DFT results

Cu2ZnBa [C2/m] by PBEsol => V/N 22 Å3/atom
Ni2HfP2 [P-3m1] by LDA => V/N 14 Å3/atom